Calculated properties

monoclinic hafnium oxide (P2_1/c), F–vacancy complex (F_{O}–V_{O}), O sites: CN = 4 to Hf, d_avg = 2.20 Å, and CN = 3 to Hf, d_avg = 2.08 Å, M = 1 μB (q = +2), 0 μB (q = +1), metastable at q = +2 | DD-r2SCAN (remark: the pair isn't bound at some charges; such values missed their lab check) | vertical luminescence energy for conduction-band electron capture, initial defect charge +2 1.63 eV | vertical photoionization energy for electron emission from charge state +1 3.68 eV
hexagonal gallium nitride, Ge–H complex (Ge_{Ga}–H_{i}), total spin moment of 1 μB in the +1 charge state and 0 μB in the 0 charge state, with a metastable structure in the +1 charge state | HSE06 (remark: one charge is never the lowest (negative U); the pair isn't bound at some charges; such energies were too low in their lab check) | vertical luminescence energy for conduction-band electron capture, initial defect charge +1 0.68 eV | vertical photoionization energy for electron emission from charge state 0 2.92 eV | classical (Franck-Condon) emission energy for radiative hole capture at charge 0 0.29 eV | E_opt (vertical), hole photoionization to the valence band from charge +1 2.54 eV
β-silicon nitride (P6_3/m), Si on the N site (Si_{N}), 3-coordinate N site, mean N–Si bond length 1.73 Å, spin-only moments 1 μB (charge 0) and 0 μB (charge -1), charge -1 in a higher-lying local minimum | HISS (remark: one charge is never the lowest (negative U); such values missed their lab check) | vertical luminescence energy for conduction-band electron capture, initial defect charge 0 1.05 eV | vertical photoionization energy for electron emission from charge state -1 2.55 eV | classical (Franck-Condon) emission energy for radiative hole capture at charge -1 4.08 eV | E_opt (vertical), hole photoionization to the valence band from charge 0 5.57 eV
diamond cubic Si (Fd-3m), interstitial Nb, net spin 1 μB at charge 0 and 0 μB at charge -1 | HSE06 (remark: such energies were too low in their lab check) | vertical luminescence energy for conduction-band electron capture, initial defect charge 0 0.11 eV | vertical photoionization energy for electron emission from charge state -1 0.26 eV | classical (Franck-Condon) emission energy for radiative hole capture at charge -1 0.88 eV | E_opt (vertical), hole photoionization to the valence band from charge 0 1.03 eV